Simulation summary

Q: What does TASK give for C on O's site with added H near the interface of amorphous Al2O3 on amorphous InGaZn4O7 (6.6 Å into the amorphous InGaZn4O7 from interface 1) (remark: one site in one model; one charge is only metastable; the glass itself may hold the carrier; the passivant doesn't stay bonded at the defect; includes a wider rearrangement of the stack; an unsure charge correction; its depth differs with its charge; the same calculation in HSE06 missed its lab check)?
A: The Fermi level above the amorphous InGaZn4O7 VBM at which charge states +5 and +4 have equal formation energy is 2.75 eV.

Q: What does HISS give for N-on-O substitutional defect near the amorphous HfO2/amorphous InGaZn4O7 heterointerface (1.7 Å into the amorphous HfO2 from interface 2, at a site bonded to 3 Hf) (remark: one site in one model; includes a wider rearrangement of the stack; not converged with the cell's size; the same calculation in HSE06 missed its lab check)?
A: The Fermi level above the amorphous InGaZn4O7 VBM at which charge states +5 and -1 have equal formation energy is 2.75 eV.